Calculated properties

- gas-phase reaction CH3C(CH2)CH3 → CH3C(CH2)CH2 + H: r2SCAN+rVV10//PBE0-D3(BJ) enthalpy of reaction at 298 K 346.5 kJ mol⁻¹
- gas-phase reaction Al(C2H5)F2 → Al(CH2)F2 + CH3: ωB97M-V//PBE0-D3(BJ) (remark: not checked against measurements) enthalpy of reaction at 298 K 350.5 kJ mol⁻¹
- gas-phase reaction Al(nPr)3 → AlH(nPr)2 + propene: ωB97M-V//PBE0-D3(BJ) (remark: not checked against measurements) enthalpy of reaction at 298 K 114.2 kJ mol⁻¹, reaction Gibbs free energy at 298 K and 1 bar 61 kJ mol⁻¹, reaction Gibbs free energy at 500 K and 1 bar 22 kJ mol⁻¹, reaction Gibbs free energy at 700 K and 1 bar -17 kJ mol⁻¹
- gas-phase reaction RuCp(dmpd) + H2 → RuCpH + Hdmpd, dmpd: 2,4-dimethylpentadienyl: r2SCAN-D4//PBE0-D3(BJ) (remark: not checked against measurements) enthalpy of reaction at 298 K 283.5 kJ mol⁻¹
- gas-phase reaction TaCl4(NEt2) → TaHCl4 + EtN=CHMe: CCSD(T)//PBE0-D3(BJ) (remark: not checked against measurements) enthalpy of reaction at 298 K 201.0 kJ mol⁻¹
- gas-phase reaction CF3CHCHC(CF3)O → CF3CHCHCO + CF3: r2SCAN+rVV10//PBE0-D3(BJ) (remark: not checked against measurements) enthalpy of reaction at 298 K 287.5 kJ mol⁻¹
- gas-phase abstraction Ni(tmeda)Cl2 + CH3 → Ni(CH3N(CH3)CH2CHN(CH3)CH3)Cl2 + CH4, tmeda: tetramethylethylenediamine: ωB97M-V//ωB97X-D3(BJ) (remark: this method missed its lab check on transition metals' reaction enthalpies; spin-contaminated) ΔH_rxn at 298 K -63.6 kJ mol⁻¹, ΔrG(100 °C, 1 bar) -66.6 kJ mol⁻¹, ΔrG(200 °C, 1 bar) -66.8 kJ mol⁻¹, ΔrG(300 °C, 1 bar) -66.8 kJ mol⁻¹, ΔrG(400 °C, 1 bar) -66.6 kJ mol⁻¹
- gas-phase reaction RuF6 + H2 → RuHF5 + HF: PBE0-D3(BJ) (remark: not checked against measurements; a species has a lower, rearranged form) enthalpy of reaction at 298 K -41.3 kJ mol⁻¹, reaction entropy change at 298 K, 1 bar 50 J/(mol K)
- gas-phase reaction Co(acac)3 → Co(acac)2 + acac, acac: acetylacetonate: PBE0-D3(BJ) (remark: not checked against measurements) enthalpy of reaction at 298 K 153.3 kJ mol⁻¹, ΔS at 298 K and 1 bar 259 J/(mol K)
- gas-phase reaction SiBr4 → SiBr3 + Br: PBE0-D3(BJ) enthalpy of reaction at 298 K 355.2 kJ mol⁻¹, ΔS at 298 K and 1 bar 154 J/(mol K)
- gas-phase reaction Ga(OiPr) → Ga(OH) + propene: ωB97M(2)//PBE0-D3(BJ) (remark: not checked against measurements) enthalpy of reaction at 298 K 58.8 kJ mol⁻¹
- gas-phase oxidative addition IrCp(CO) + CH4 → IrH(CH3)Cp(CO): r2SCAN-D4//ωB97X-D3(BJ) (remark: the same calculation in ωB97M-V missed its lab check on transition metals' reaction enthalpies; strong spin-orbit coupling is left out) ΔH_rxn at 298 K -154.1 kJ mol⁻¹